formula	symmetry	case	theory	remark	result
ZrO2 (polar orthorhombic, No. 29) doped with Ca and W on 3.12% and 3.12% of the cation sites respectively	-	relaxed lattice parameters and positions (zero stress), one Zr30CaWO64 SQS, no configurational averaging	PBEsol	not checked against measurements	⟨ε∞⟩ 5.55
cubic intermetallic Ni3Al	Pm-3m, No. 221	N bound to the Ni vacancy, nearest neighbors of N: 5 Ni	r2SCAN+rVV10 on rescaled r2SCAN geometries	not checked against measurements; run without spin, though r2SCAN would give the crystal moments	interstitial N–vacancy binding energy without zero-point correction (positive = attractive) 0.46 eV; energy released when the vacancy captures an interstitial N atom (positive if exothermic, with r²SCAN zero-point correction) 0.46 eV
interstitial O near the interface of amorphous ZrO2 on amorphous Al2O3	-	4.3 Å into the amorphous ZrO2 from interface 1, bonded to 1 O + 2 Zr at charge +2, bonded to 3 Zr at charge -2	HSE06	one site in one model; a metastable level; this method missed its lab check	(0/-1) charge transition level above the VBM of amorphous ZrO2 2.62 eV; (0/-1) charge transition level below the CBM of amorphous ZrO2 2.45 eV; (0/-1) charge transition level above the VBM of amorphous Al2O3 2.65 eV; (0/-1) charge transition level below the CBM of amorphous Al2O3 2.79 eV
Sc/Cl co-substituted tetragonal ZrO2 of space group P42/nmc, with Sc on 6.25% of cation sites and Cl on 3.12% of anion sites	-	relaxed lattice parameters and positions (zero stress), one Zr30Sc2O62Cl2 SQS, no configurational averaging	HSE06	not checked against measurements; the tetragonal cell is distorted, and is tetragonal only on average	⟨ε∞⟩ 4.65